{"compound": "Hf2TiC3", "space_group": "I4/mmm", "method": "PBEsol", "formation energy [eV atom⁻¹]": -0.94}
{"compound": "ZnCd2S3", "space_group": "Cmc2_1", "method": "PET-OMAD-S+D3(BJ) (machine-learned potential)", "formation energy [eV atom⁻¹]": -0.73}
{"compound": "Nb2Ni3Pt", "space_group": "C2", "method": "PBEsol", "formation energy [eV atom⁻¹]": -0.38}
{"compound": "PtTe5", "space_group": "P2/m", "method": "r2SCAN+SOC", "formation energy [eV atom⁻¹]": -0.16}
{"compound": "BaSrPF", "space_group": "P4/nmm", "method": "PBEsol", "formation energy [eV atom⁻¹]": -1.99}
{"compound": "MgLaPt2Al2", "space_group": "P-3m1", "method": "PBEsol", "formation energy [eV atom⁻¹]": -0.92}
{"compound": "ZrCdGa2", "space_group": "P4/mmm", "method": "r2SCAN+SOC", "formation energy [eV atom⁻¹]": -0.42}
{"compound": "Li2SrI4", "space_group": "C2/m", "method": "PBEsol", "formation energy [eV atom⁻¹]": -1.58}
{"compound": "BaNbBiO6", "space_group": "P312", "method": "r2SCAN+D3(BJ)-ATM", "formation energy [eV atom⁻¹]": -2.27}
{"compound": "SrNbO2", "space_group": "R-3m", "method": "PBEsol", "formation energy [eV atom⁻¹]": -2.08}
{"compound": "Ge3Sn2Se4Te", "space_group": "R3m", "method": "r2SCAN", "formation energy [eV atom⁻¹]": -0.22}
{"compound": "OsBi2", "space_group": "Pnnm", "method": "LDA", "remark": "doubtful: it includes the strain energy of another functional's geometry", "formation energy [eV atom⁻¹]": 0.40}
{"compound": "Ta2C", "space_group": "Fd-3m", "method": "rMS-RPBEl", "formation energy [eV atom⁻¹]": -0.46, "measured": "Ta2C (P-3m1): formation enthalpy = -210 kJ/mol (298.15 K)"}
{"compound": "ordered Zr0.25Hf0.75C", "space_group": "Pmmm", "method": "PET-OMat-S (machine-learned potential)", "formation energy [eV atom⁻¹]": -0.98}
{"compound": "CaAlPO", "space_group": "P6_3mc", "method": "r2SCAN", "formation energy [eV atom⁻¹]": -2.15}
{"compound": "BaCuAlSi2", "space_group": "I-4m2", "method": "HSE06", "remark": "doubtful: it includes the strain energy of another functional's geometry", "formation energy [eV atom⁻¹]": -0.32}
{"compound": "Rh3Si", "space_group": "P4/mmm", "method": "LDA", "remark": "doubtful", "formation energy [eV atom⁻¹]": -0.41}
{"compound": "Ag2LaSi2", "space_group": "P4/mmm", "method": "r2SCAN", "formation energy [eV atom⁻¹]": -0.42}
{"compound": "Y2IrIn", "space_group": "P4/mmm", "method": "PBEsol", "formation energy [eV atom⁻¹]": -0.67}
{"compound": "Pd4Zn2InSn", "space_group": "P4/mmm", "method": "r2SCAN", "formation energy [eV atom⁻¹]": -0.52}
{"compound": "Ca2YS3", "space_group": "P-3m1", "method": "r2SCAN", "formation energy [eV atom⁻¹]": -2.41}
{"compound": "ZrSn5N8", "space_group": "R-3m", "method": "PBEsol", "remark": "doubtful: two programs disagree under PBEsol", "formation energy [eV atom⁻¹]": -0.16}
{"compound": "CuSn", "space_group": "P2_1/m", "method": "HSE06", "formation energy [eV atom⁻¹]": 0.04}
{"compound": "fergusonite LaNbO4", "space_group": "C2/c", "method": "SevenNet-0 (machine-learned potential)", "remark": "doubtful", "formation energy [eV atom⁻¹]": -3.14}